Calculated properties

At the scalar-relativistic r2SCAN level, an isolated pair of neutral Cd and Os atoms (lowest electronic state found, spin-unrestricted) shows an expectation value of the S² operator with the atoms 1.5 Å apart of 0.65, an expectation value of the S² operator with the atoms 1.6 Å apart of 2.03, an expectation value of the S² operator with the atoms 1.8 Å apart of 2.02, an expectation value of the S² operator with the atoms 2 Å apart of 6.05, an expectation value of the S² operator with the atoms 2.2 Å apart of 6.06 and an expectation value of the S² operator with the atoms 2.4 Å apart of 6.06.
At the scalar-relativistic r2SCAN level, an isolated pair of neutral Be and Fe atoms (lowest electronic state found, spin-unrestricted) shows an expectation value of the S² operator with the atoms 0.35 Å apart of 0.00, an expectation value of the S² operator with the atoms 0.4 Å apart of 0.00, an expectation value of the S² operator with the atoms 0.45 Å apart of 0.00, an expectation value of the S² operator with the atoms 0.5 Å apart of 0.00, an expectation value of the S² operator with the atoms 0.6 Å apart of 0.00 and an expectation value of the S² operator with the atoms 0.7 Å apart of 0.00.
At the scalar-relativistic r2SCAN level, an isolated neutral Be–B atom pair (unrestricted formalism, lowest electronic state obtained) shows an expectation value of the S² operator with the atoms 0.25 Å apart of 0.76, an expectation value of the S² operator with the atoms 0.3 Å apart of 0.76, an expectation value of the S² operator with the atoms 0.35 Å apart of 0.76, an expectation value of the S² operator with the atoms 0.4 Å apart of 0.76, an expectation value of the S² operator with the atoms 0.45 Å apart of 0.76 and an expectation value of the S² operator with the atoms 0.5 Å apart of 0.76.
At the scalar-relativistic r2SCAN level, an isolated neutral Cr–Bi atom pair (unrestricted formalism, lowest electronic state obtained) shows an expectation value of the S² operator with the atoms 0.7 Å apart of 0.77, an expectation value of the S² operator with the atoms 0.8 Å apart of 0.78, an expectation value of the S² operator with the atoms 0.9 Å apart of 0.75, an expectation value of the S² operator with the atoms 1 Å apart of 0.78, an expectation value of the S² operator with the atoms 1.1 Å apart of 1.00 and an expectation value of the S² operator with the atoms 1.2 Å apart of 3.97.
At the scalar-relativistic r2SCAN level, an isolated neutral N–Sb atom pair (unrestricted formalism, lowest electronic state obtained) shows an expectation value of the S² operator with the atoms 1 Å apart of 2.01, an expectation value of the S² operator with the atoms 1.1 Å apart of 0.00, an expectation value of the S² operator with the atoms 1.2 Å apart of 0.00, an expectation value of the S² operator with the atoms 1.3 Å apart of 0.00, an expectation value of the S² operator with the atoms 1.4 Å apart of 0.00 and an expectation value of the S² operator with the atoms 1.5 Å apart of 0.00.
According to scalar-relativistic r2SCAN, an isolated neutral Nb–Pt atom pair (unrestricted formalism, lowest electronic state obtained) has an expectation value of the S² operator with the atoms 1.4 Å apart of 3.76, an expectation value of the S² operator with the atoms 1.5 Å apart of 3.76, an expectation value of the S² operator with the atoms 1.6 Å apart of 3.76, an expectation value of the S² operator with the atoms 1.8 Å apart of 3.76 and an expectation value of the S² operator with the atoms 2 Å apart of 3.77.
At the scalar-relativistic r2SCAN level, an isolated neutral Ne–Re atom pair (unrestricted formalism, lowest electronic state obtained) shows an expectation value of the S² operator with the atoms 0.25 Å apart of 0.77, an expectation value of the S² operator with the atoms 0.3 Å apart of 3.75, an expectation value of the S² operator with the atoms 0.35 Å apart of 3.75, an expectation value of the S² operator with the atoms 0.4 Å apart of 3.75, an expectation value of the S² operator with the atoms 0.45 Å apart of 3.76 and an expectation value of the S² operator with the atoms 0.5 Å apart of 3.76.
According to scalar-relativistic r2SCAN, an isolated neutral Ne–As atom pair (unrestricted formalism, lowest electronic state obtained) has an expectation value of the S² operator with the atoms 0.45 Å apart of 0.76, an expectation value of the S² operator with the atoms 0.5 Å apart of 0.76, an expectation value of the S² operator with the atoms 0.6 Å apart of 0.76, an expectation value of the S² operator with the atoms 0.7 Å apart of 0.76, an expectation value of the S² operator with the atoms 0.8 Å apart of 0.76 and an expectation value of the S² operator with the atoms 0.9 Å apart of 0.76.
According to scalar-relativistic r2SCAN, an isolated neutral Tl–Bi atom pair (unrestricted formalism, lowest electronic state obtained) has an expectation value of the S² operator with the atoms 0.45 Å apart of 1.00, an expectation value of the S² operator with the atoms 0.5 Å apart of 2.01, an expectation value of the S² operator with the atoms 0.6 Å apart of 2.00, an expectation value of the S² operator with the atoms 0.7 Å apart of 2.00, an expectation value of the S² operator with the atoms 0.8 Å apart of 2.00 and an expectation value of the S² operator with the atoms 0.9 Å apart of 2.00.
At the scalar-relativistic r2SCAN level, an isolated neutral Fe–Sr atom pair (unrestricted formalism, lowest electronic state obtained) shows an expectation value of the S² operator with the atoms 2 Å apart of 2.26, an expectation value of the S² operator with the atoms 2.2 Å apart of 2.53 and an expectation value of the S² operator with the atoms 2.4 Å apart of 6.20.
According to scalar-relativistic r2SCAN, an isolated neutral As–Tl atom pair (unrestricted formalism, lowest electronic state obtained) has an expectation value of the S² operator with the atoms 0.8 Å apart of 0.00, an expectation value of the S² operator with the atoms 0.9 Å apart of 0.00, an expectation value of the S² operator with the atoms 1 Å apart of 0.00, an expectation value of the S² operator with the atoms 1.1 Å apart of 0.00, an expectation value of the S² operator with the atoms 1.2 Å apart of 0.00 and an expectation value of the S² operator with the atoms 1.3 Å apart of 0.00.
At the scalar-relativistic r2SCAN level, an isolated pair of neutral I and Hg atoms (lowest electronic state found, spin-unrestricted) shows an expectation value of the S² operator with the atoms 2.6 Å apart of 0.76.
At the scalar-relativistic r2SCAN level, an isolated neutral Si–V atom pair (unrestricted formalism, lowest electronic state obtained) shows an expectation value of the S² operator with the atoms 1 Å apart of 3.77, an expectation value of the S² operator with the atoms 1.1 Å apart of 3.77, an expectation value of the S² operator with the atoms 1.2 Å apart of 3.77, an expectation value of the S² operator with the atoms 1.3 Å apart of 3.78, an expectation value of the S² operator with the atoms 1.4 Å apart of 3.78 and an expectation value of the S² operator with the atoms 1.5 Å apart of 3.79.
According to scalar-relativistic r2SCAN, an isolated neutral Na–Ge atom pair (unrestricted formalism, lowest electronic state obtained) has an expectation value of the S² operator with the atoms 0.45 Å apart of 0.76, an expectation value of the S² operator with the atoms 0.5 Å apart of 0.76, an expectation value of the S² operator with the atoms 0.6 Å apart of 0.76, an expectation value of the S² operator with the atoms 0.7 Å apart of 0.76, an expectation value of the S² operator with the atoms 0.8 Å apart of 0.76 and an expectation value of the S² operator with the atoms 0.9 Å apart of 0.76.
According to scalar-relativistic r2SCAN, an isolated neutral Te–Bi atom pair (unrestricted formalism, lowest electronic state obtained) has an expectation value of the S² operator with the atoms 0.9 Å apart of 0.76, an expectation value of the S² operator with the atoms 1 Å apart of 0.77, an expectation value of the S² operator with the atoms 1.1 Å apart of 0.76, an expectation value of the S² operator with the atoms 1.2 Å apart of 0.76, an expectation value of the S² operator with the atoms 1.3 Å apart of 0.76 and an expectation value of the S² operator with the atoms 1.4 Å apart of 0.76.
At the scalar-relativistic r2SCAN level, an isolated neutral Mg–Lu atom pair (unrestricted formalism, lowest electronic state obtained) shows an expectation value of the S² operator with the atoms 2 Å apart of 1.84, an expectation value of the S² operator with the atoms 2.2 Å apart of 1.85, an expectation value of the S² operator with the atoms 2.4 Å apart of 3.75, an expectation value of the S² operator with the atoms 2.6 Å apart of 1.05, an expectation value of the S² operator with the atoms 2.8 Å apart of 0.99 and an expectation value of the S² operator with the atoms 3 Å apart of 0.94.
At the scalar-relativistic r2SCAN level, an isolated neutral O–Bi atom pair (unrestricted formalism, lowest electronic state obtained) shows an expectation value of the S² operator with the atoms 1.8 Å apart of 0.76.
At the scalar-relativistic r2SCAN level, an isolated neutral Be–Si atom pair (unrestricted formalism, lowest electronic state obtained) shows an expectation value of the S² operator with the atoms 0.05 Å apart of 0.00, an expectation value of the S² operator with the atoms 0.07 Å apart of 0.00, an expectation value of the S² operator with the atoms 0.1 Å apart of 0.00, an expectation value of the S² operator with the atoms 0.125 Å apart of 0.00, an expectation value of the S² operator with the atoms 0.15 Å apart of 0.00 and an expectation value of the S² operator with the atoms 0.2 Å apart of 0.00.
According to scalar-relativistic r2SCAN, an isolated pair of neutral Ni and Zn atoms (lowest electronic state found, spin-unrestricted) has an expectation value of the S² operator with the atoms 0.25 Å apart of 2.02, an expectation value of the S² operator with the atoms 0.3 Å apart of 2.00, an expectation value of the S² operator with the atoms 0.35 Å apart of 0.00, an expectation value of the S² operator with the atoms 0.4 Å apart of 0.00, an expectation value of the S² operator with the atoms 0.45 Å apart of 0.00 and an expectation value of the S² operator with the atoms 0.5 Å apart of 0.00.
According to scalar-relativistic r2SCAN, an isolated pair of neutral Ar and V atoms (lowest electronic state found, spin-unrestricted) has an expectation value of the S² operator with the atoms 0.5 Å apart of 0.75, an expectation value of the S² operator with the atoms 0.6 Å apart of 0.75, an expectation value of the S² operator with the atoms 0.7 Å apart of 0.75, an expectation value of the S² operator with the atoms 0.8 Å apart of 3.76, an expectation value of the S² operator with the atoms 0.9 Å apart of 3.75 and an expectation value of the S² operator with the atoms 1 Å apart of 8.75.
At the scalar-relativistic r2SCAN level, an isolated neutral B–P atom pair (unrestricted formalism, lowest electronic state obtained) shows an expectation value of the S² operator with the atoms 1.3 Å apart of 0.04, an expectation value of the S² operator with the atoms 1.4 Å apart of 0.07 and an expectation value of the S² operator with the atoms 1.5 Å apart of 2.01.
According to scalar-relativistic r2SCAN, an isolated neutral Mg–Rb atom pair (unrestricted formalism, lowest electronic state obtained) has an expectation value of the S² operator with the atoms 1.8 Å apart of 0.79, an expectation value of the S² operator with the atoms 2 Å apart of 0.79, an expectation value of the S² operator with the atoms 2.2 Å apart of 0.78, an expectation value of the S² operator with the atoms 2.4 Å apart of 0.78, an expectation value of the S² operator with the atoms 2.6 Å apart of 0.78 and an expectation value of the S² operator with the atoms 2.8 Å apart of 0.77.
At the scalar-relativistic r2SCAN level, an isolated neutral Zn–Sb atom pair (unrestricted formalism, lowest electronic state obtained) shows an expectation value of the S² operator with the atoms 1.3 Å apart of 0.76, an expectation value of the S² operator with the atoms 1.4 Å apart of 0.76, an expectation value of the S² operator with the atoms 1.5 Å apart of 0.76, an expectation value of the S² operator with the atoms 1.6 Å apart of 0.76, an expectation value of the S² operator with the atoms 1.8 Å apart of 0.76 and an expectation value of the S² operator with the atoms 2 Å apart of 0.76.
At the scalar-relativistic r2SCAN level, an isolated neutral Ca–Kr atom pair (unrestricted formalism, lowest electronic state obtained) shows an expectation value of the S² operator with the atoms 1.2 Å apart of 2.03, an expectation value of the S² operator with the atoms 1.3 Å apart of 0.00, an expectation value of the S² operator with the atoms 1.4 Å apart of 0.00, an expectation value of the S² operator with the atoms 1.5 Å apart of 0.00, an expectation value of the S² operator with the atoms 1.6 Å apart of 0.00 and an expectation value of the S² operator with the atoms 1.8 Å apart of 0.00.